cluster of 2 Sb atoms on the bare GaN(10-10) surface, most stable structure located, not reacted with the substrate; HSE06+D3(BJ)//r2SCAN+rVV10 (remark: the same calculation in r2SCAN+rVV10 missed its lab check); −E_form per atom of the adsorbed cluster, relative to isolated adatoms (positive = stable): 0.79 eV; dissociation energy for loss of one atom as an isolated adatom: 1.58 eV; per-atom atomization energy of the supported cluster, to free atoms and the bare surface: 3.30 eV
fluorinated anatase TiO2(101) surface bearing 10.3 F per nm², reaction TiCl* + F* + HCl(g) → TiCl2* + HF(g) at a top Ti atom (originally bonded to 4 O and 2 F), A = 1.16 nm² per surface cell; r2SCAN+rVV10 (remark: not checked against measurements; a state may be metastable); ligand uptake energy (negative = exothermic): 0.38 eV
clean AlN(10-10), band of the scissor of NH2 bonded to Al and N (one mode per cell) at the reacting site after the step N2H4(g) → N2H3* + H* (at two bonded surface atoms (bare Al and bare N)), A_cell = 1.2 nm²; r2SCAN+rVV10 (remark: not checked against measurements; the product may have lower forms); infrared intensity I⊥ (per cell, field perpendicular to the surface plane): 12 km/mol
neutral W atom interacting with a neutral Pt atom in vacuum, head-on approach along the lowest potential curve found, at the stated c.m. energy; scalar-relativistic r2SCAN (remark: not checked against measurements); r_min at 300 eV: 0.998 Å; r_min at 1000 eV: 0.769 Å; r_min at 3000 eV: 0.584 Å
ZrC in Fm-3m, Ru migration by the vacancy mechanism, on C's site, paired with a vacancy of C; PBEsol on r2SCAN geometries (remark: not checked against measurements; activation energies built on it missed their lab check); migration barrier in all three dimensions: 2.24 eV; energy of the highest solute–vacancy exchange transition state above the lowest-energy solute–vacancy pair: 0.24 eV
chlorinated m-HfO2(-111) with 9.2 Cl/nm², reaction Hf* + 4 Cl* + 2 N2H4(g) → Hf vacancy + HfCl4(N2H4)2(g) at a top Hf atom (originally bonded to 4 O and 3 Cl), A = 1.31 nm² per surface cell; ωB97M-V//r2SCAN+rVV10 (remark: not checked against measurements; includes the strain of a crowded layer; may include a rearrangement of the surface); ΔE_rxn per atom removed (overall reaction): -0.54 eV
amorphous InGaZnO4 (a-InGaZnO4), Zn atom (neighbours O at 1.95, 1.98, 2.07 and 2.11 Å; H at 1.69 Å; nearest metal Zn at 2.72 Å; 1.69 Å from the defect) at interstitial H (charge 0; as H on metal; nearest metals Zn at 1.7 Å, Ga at 2.2 Å, Zn at 2.8 Å, Ga at 2.8 Å and Ga at 3.0 Å); LAK on r2SCAN geometries (remark: a learned potential made the glass; the isotropic part lacks core polarization; this form is never the stable one in HSE06); isotropic HFCC of ⁶⁷Zn: -65.7 MHz; principal ⁶⁷Zn hyperfine coupling constant of smallest magnitude: -49.6 MHz; ⁶⁷Zn HFC tensor principal value of intermediate magnitude: -61.3 MHz; principal ⁶⁷Zn HFCC (largest in magnitude): -86.1 MHz
H2O impurity (one molecule, intact or as two OH) in amorphous 1:3:6 In-Ga-Zn oxide, void-adjacent site average; HSE06 (relaxed in HSE06) (remark: a learned potential made the glass; not checked against measurements, and a related check on crystals missed); total energy of the two-hydroxyl configuration minus that of the molecular configuration: -0.45 eV
reaction (Cp)* → cyclo[CCHCHCHCH]* + H* on Si-terminated TiSi(210) (axes b < c < a); RPBE//rev-vdW-DF2; transition-state energy relative to the adsorbed reactant: 1.73 eV
P63mc 4H-SiC with 2.78% Al occupancy of the Si sublattice (1.3×10²¹ cm⁻³), ordered array of neutral impurities on hexagonal (h) sites, 4 nearest-neighbor C, pure host's r2SCAN lattice, local symmetry 3m, spin-orbit coupling neglected; LAK on r2SCAN geometries (remark: not checked against measurements; another form is close in energy, and other methods may prefer it); VBM position above EF: 0.169 eV; CBM position above EF: 3.134 eV
YAG (Y3Al5O12) in Ia-3d, Ni on Al's site, on the 16a site with 6 O neighbours at a mean 1.92 Å; r2SCAN with HSE06 band edges (remark: this method missed its lab check on levels); zero-phonon line (ZPL) for electron capture at q = 0: 3.67 eV; reorganisation energy λ for electron capture by a centre of charge 0: 1.26 eV; ⟨ħω⟩ (e⁻ capture, initial q = 0): 76 meV; lower bound on the Huang–Rhys factor S for electron capture in charge state 0: 16.5; classical ΔEb for nonradiative electron capture at charge 0: 1.14 eV; emission FWHM at 300 K for electron capture in charge state 0: 0.77 eV
non-crystalline MgAl2O4, reaction Mg-O + H2O → Mg-OH + H-O of one molecule with one Mg-O bond, at one 2.14 Å bond picked for a low product, with the attacked Mg bonded to 5 O, and the leaving O to 2 Al and 2 Mg at angles of 106°, 116° and 130° to the bond; PBE0-D3(BJ) on r2SCAN+rVV10 geometries (remark: barely checked against measurements; a learned potential made the glass; other bonds change too; probably about 0.2 eV too low, to judge by coupled cluster on molecules; the search is unsure in glasses with a metal); barrier height from the molecule's lowest-energy configuration adjacent to the bond: 0.48 eV
amorphous Al2O3 with 7.2 OH/nm², WCl5 adsorbed, 1.11 nm² supercell, gas pressure 10 Pa; transition-state theory on ωB97M-V//r2SCAN+rVV10 (remark: not checked against measurements; includes a surface proton's move; one patch of a glass that a learned potential made; the adsorbed molecule has a nearly broken bond; the slab has a lower form); base-10 logarithm of the equilibrium fractional coverage of the intact adsorbate at 250 °C, without reactions: 0.0
tetragonal BaTiO3 in P4mm, Co on Ba's site; hybrid DFT (HSE06) (remark: the perfect host is probably unstable at 0 K; less sure for a partly filled d or f shell; a charge may not be stable; the carriers may be the host's own; the host's gap is unsure; this method missed its lab check); (3+/+) thermodynamic transition level above the valence band edge: 0.24 eV; (3+/+) thermodynamic transition level below the conduction band edge: 3.13 eV
one Ag atom on free-standing monolayer 1H-MoS2 with two S vacancies, one in each face and as close as they can be, at 2% biaxial tension, where it lands, in a periodic sheet of 79 atoms; r2SCAN+rVV10; HOMO energy relative to the vacuum level on the atom's side: -5.23 eV; absolute LUMO level on the vacuum scale, atom side: -4.71 eV
amorphous In-Ga-Zn oxide (In:Ga:Zn = 1:1:4), O atom (bonded to 1 In and 3 Zn; 3.63 Å from the defect) at an O vacancy holding one H (charge -1; as H on metal; the missing O was bonded to 1 Ga and 2 Zn; nearest metals Ga at 1.9 Å, Zn at 2.0 Å, Zn at 2.5 Å, Zn at 3.5 Å and Zn at 3.6 Å); DFT (r2SCAN) (remark: such values missed their lab check; a learned potential made the glass; metals trap two of the electrons, and in HSE06 such forms are almost never as stable as charge +1; includes a lasting rearrangement of the glass); ¹⁷O quadrupole coupling C_Q (eQV_zz/h): -3.44 MHz; electric field gradient asymmetry parameter: 0.53
neutral Ir atom interacting with a neutral Tl atom in vacuum, head-on approach along the lowest potential curve found, at the stated c.m. energy; scalar-relativistic MP2 (remark: not checked against measurements; lacks spin-orbit coupling, which matters here); r_min at 30 eV: 1.554 Å; r_min at 100 eV: 1.291 Å
Ru (0001), bare, reaction [C2H3O2]* + HfCp2Cl2 → Cl* + [C2H3O2]Hf(C5H5)2Cl* (HfCp2Cl2 = dichlorobis(cyclopentadienyl)hafnium) at a full inhibitor layer of acetic acid (bound by AcOH → C2H3O2* + ½ H2; 7.6 per nm²), 1.57 nm² supercell, gas pressure 10 Pa; transition-state theory on r2SCAN+rVV10 (remark: not checked against measurements; from a constrained structure, not a true saddle; the final products' energy is unknown; with estimated vibrations); log10 of the site-normalized net reaction rate in s⁻¹ at 150 °C, with competing channels neglected: -40.3; log10 of the site-normalized net reaction rate in s⁻¹ at 250 °C, with competing channels neglected: -33.0; log10 of the site-normalized net reaction rate in s⁻¹ at 350 °C, with competing channels neglected: -28.1
gas-phase reaction SeMe(tBu) → SeMe + tBu; a collision-limit estimate on r2SCAN-D4//PBE0-D3(BJ) (remark: not checked against measurements); log10 of the upper limit to the high-pressure-limit rate constant (s⁻¹) at 200 °C: -4.6; log10 of the upper limit to the high-pressure-limit rate constant (s⁻¹) at 300 °C: -0.4; log10 of the upper limit to the high-pressure-limit rate constant (s⁻¹) at 400 °C: 2.5
diamond cubic Si in Fd-3m, S on Si's site next to interstitial Ni, net spin 1 μB at charge +1 and 0 μB at charge 0, in a metastable form at charge +1; HISS (remark: it has rearranged away from the named sites; such values missed their lab check); emission FWHM at 0 K for electron capture in charge state +1: 0.15 eV; emission FWHM at 0 K for hole capture in charge state 0: 0.15 eV
amorphous multicomponent oxide with In, Ga and Zn cations in a mole ratio of 4:1:1, O atom (bonded to 2 In, 1 Ga and 1 Zn; 3.08 Å from the defect) at an O vacancy holding one H (charge -1; as H on metal; the missing O was bonded to 4 In; nearest metals Ga at 1.7 Å, In at 1.7 Å, In at 1.8 Å, In at 3.2 Å and Zn at 3.6 Å); HSE06 on r2SCAN geometries (remark: such values missed their lab check; a learned potential made the glass; it may ionize in a larger cell; metals trap two of the electrons, and in HSE06 such forms are almost never as stable as charge +1; the sign means little, as η is near 1); ¹⁷O quadrupole coupling C_Q (eQV_zz/h): 1.31 MHz
step in which adsorbed C2H5 and adsorbed O react to give adsorbed CH3CH and adsorbed OH on Rh(111); optB88-vdW//rev-vdW-DF2 (remark: not checked against measurements); reaction energy relative to isolated adsorbed species, without coadsorbate interactions: 0.07 eV
single Ag_Si defect 2.5 Å beneath the Si-terminated t-WSi2(112) surface; RPBE on rescaled rev-vdW-DF2 geometries (remark: the same calculation in rev-vdW-DF2 missed its lab check on pure metals); E_sub (Ag replacing Si, solid Ag and Si as references): 2.88 eV; energy of the impurity at this site relative to the same kind of site 4.4 Å deep (negative means more stable here): -0.12 eV
SiOCH model surface of methylated a-SiO2 (2.8 Si-CH3/nm², 1.4 OH/nm²), reaction O-H* + Si3H8 → O-SiH2(SiH3)* + SiH4, slab cell with a surface area of 1.45 nm²; optB88-vdW//r2SCAN+rVV10 (remark: r2SCAN+rVV10 missed its lab check on barriers; one patch of a glass that a learned potential made; the slab may have a lower form); activation energy Ea referenced to the adsorbed state: 1.83 eV; ETS relative to the separated reactants: 1.12 eV
amorphous Ta2O5 with 4.7 OH/nm², reaction O-H* + MoO2Cl2 → O-MoO2Cl* + HCl at a full inhibitor layer of butanethiol (bound by BuSH + OH* → C4H9S* + H2O; 3.1 per nm²), less one molecule per cell,, slab cell with a surface area of 1.27 nm²; r2SCAN+rVV10 (remark: not checked against measurements; one patch of a glass that a learned potential made; the separated products may be too high; the slab has a lower form); net reaction energy with reactants and products at infinite separation: -0.30 eV
hexagonal Sc-Ru compound ScRu2 in P63/mmc; RPBE + Boltzmann transport (remark: the same calculation in r2SCAN missed its lab check; the mean free path is too short for Boltzmann transport to be reliable); phonon-limited electron mean free path at 295 K along the a axis, calculated as ρλ divided by the phonon-limited resistivity: 1.69 nm; λc at 295 K, electron mean free path from (ρλ)_c/ρph,c: 1.41 nm; a-axis electron mean free path at 295 K (current-weighted average): 2.11 nm; current-weighted electron MFP along c at 295 K: 1.60 nm
TiO2:Al (rutile, 2 Al_Ti + 1 V_O in 16 f.u.), most stable of the arrangements considered, (100) epilayer, +1% equibiaxial strain, symmetry P1, directions of the ideal rutile lattice, one domain at 0 K, strain held constant; DFT (PBEsol) (remark: the same calculation in r2SCAN+rVV10 missed its lab check; the rutile cell can't hold a distortion that may lower it; the cell is polar, so this may be a frozen ferroelectric's response; undoped rutile TiO2 comes out much too soft); large-signal out-of-plane permittivity over ±1 MV/cm: 91.7; induced OOP polarization at 1 MV/cm (dielectrically stiffer sense): 7.80 μC/cm²; ESD (1 MV/cm, field normal to film, stiffer sense): 3.89 J/cm³
zinc-blende Si0.5Ge0.5, hydrogen interstitial defect (H_i), an ordered alloy, charge 0, spin 1/2, about C3v symmetry, nucleus: Si with 4 Ge at 2.40 to 2.42 Å, 2.41 Å from the atom with the most spin, mean of 3 alike; PBEsol on HSE06 geometries (remark: this charge is never the stable one; probably depends on the cell's size; sensitive to the k-mesh); ∫(ρ↑ − ρ↓) dV over the atom's Voronoi cell: 0.015 electrons
gaseous ScCl3, 10 Pa in 100 Pa of N2; unimolecular rate theory on r2SCAN-D4//PBE0-D3(BJ) (remark: the same calculation in ωB97M-V missed its lab check on main-group rates; the vapour is mostly oligomers, which may decompose faster; faster routes may be missing); log10(k_max / s⁻¹) for total one-step unimolecular decomposition via monomers at 100 °C, with k_max an upper bound: -62.9; log10(k_max / s⁻¹) for total one-step unimolecular decomposition via monomers at 200 °C, with k_max an upper bound: -45.4; log10(k_max / s⁻¹) for total one-step unimolecular decomposition via monomers at 300 °C, with k_max an upper bound: -34.2; log10(k_max / s⁻¹) for total one-step unimolecular decomposition via monomers at 400 °C, with k_max an upper bound: -26.3
gaseous AlCl2(NMe3), name: dichloro(trimethylamine)aluminium; CCSD(T)//ωB97X-D3(BJ) (remark: not checked against measurements); IP_vert: 6.99 eV; adiabatic ionization energy: 5.79 eV; electron affinity at the fixed neutral geometry: 0.52 eV; AEA: 1.22 eV; VDE of the anion: 2.28 eV
Cl on O's site in amorphous In-Ga-Zn oxide (In:Ga:Zn = 1:2:1), at an O site originally bonded to Ga at 1.95 Å, Ga at 1.98 Å, Zn at 2.03 Å, In at 2.16 Å; hybrid DFT (HSE06) (remark: a learned potential made the glass; not checked against measurements; one site in one model); O vacancy filling energy relative to ½Cl2 (q = 0 empty, q = +1 filled, EF at the CBM, negative if exothermic): -1.87 eV; O vacancy filling energy relative to ½Cl2 (q = +2 empty, q = +1 filled, EF at the CBM, negative if exothermic): -2.29 eV
amorphous multicomponent oxide with In, Ga and Zn cations in a mole ratio of 4:2:3, O atom (bonded to 2 In and 1 Ga; 3.27 Å from the defect) at an O vacancy (charge +2; the missing O was bonded to 2 In and 1 Ga; nearest metals In at 2.3 Å, In at 2.3 Å, Ga at 2.4 Å, Zn at 2.6 Å and Zn at 3.4 Å); HSE06 on r2SCAN geometries (remark: such values missed their lab check; a learned potential made the glass); ¹⁷O quadrupole coupling C_Q (eQV_zz/h): 5.76 MHz